First-principles data

| formula | space group | theory | remark | result |
|---|---|---|---|---|
| Co₆NiRh | P6̄m2, No. 187 | r2SCAN | - | net magnetic moment 1.54 μB per atom |
| SrRuO₃ | P6₃mc, No. 186 | r2SCAN | - | electrons per atom (filled shells, Ru 4d) 6.0; band centre from the valence band top (filled shells, Ru 4d) -3.98 eV; electrons per atom (filled shells, O 2p) 5.0; band centre from the valence band top (filled shells, O 2p) -4.26 eV |
| Th₂Co₇ | R3̄m, No. 166 | r2SCAN | - | formation energy -0.04 eV per atom |
| RbBiZn₂Br₈ | R3̄, No. 148 | r2SCAN+rVV10 | - | quadrupole coupling size (Bi) 6.89 MHz; highest NQR line (Bi) 1.15 MHz; field gradient Vzz (Zn) -4.46 ×10²¹ V/m²; field gradient's asymmetry (Zn) 0.00; quadrupole coupling size (Zn) 13.2 MHz; highest NQR line (Zn) 3.95 MHz |
| Hf3IrN | Cmcm | r2SCAN | - | permittivity at 633 nm (ε1) 0.30; permittivity at 633 nm (ε2) 18 |
| Ir₂Si₃ | P6₃/mmc, No. 194 | r2SCAN | - | interband ε2 (3 eV) 9.7; interband ε2 (5 eV) 9.4 |
| SrIn | I4/mmm, No. 139 | r2SCAN | - | nearest neighbours (In–In) 3.20 Å; nearest neighbours (Sr–In) 3.49 Å |
| Ca₂Ir₃PdGe₄ | P4̄m2, No. 115 | r2SCAN | - | interband ε2 (3 eV) 7.2; interband ε2 (5 eV) 5.9 |
| C₁₆H₁₄N₂OS₂ | C2, No. 5 | r2SCAN+rVV10 | - | electrons per atom (filled shells, C 2p) 2.8; band centre from the valence band top (filled shells, C 2p) -4.88 eV; electrons per atom (filled shells, H 1s) 0.7; band centre from the valence band top (filled shells, H 1s) -5.40 eV; electrons per atom (filled shells, O 2p) 4.6; band centre from the valence band top (filled shells, O 2p) -3.47 eV |
| BaMgPd | Pnma, No. 62 | r2SCAN | - | states at the Fermi level per eV per atom of its element (Ba 5d) 0.60; states at the Fermi level per eV per atom of its element (Pd 4d) 0.080 |
| Ac3Mg2VO9 | P-3m1 | HSE06 | - | calculated band gap 2.52 eV |
| Cu₄AuGa | Pmmn, No. 59 | r2SCAN | metallic, and in good metals electrons carry most of the heat | bulk over shear modulus 3.81; longitudinal sound speed 4.31 km/s; transverse sound speed 1.90 km/s; mean sound speed 2.14 km/s; Debye temperature 271 K; minimum lattice thermal conductivity 0.81 W/(m K) |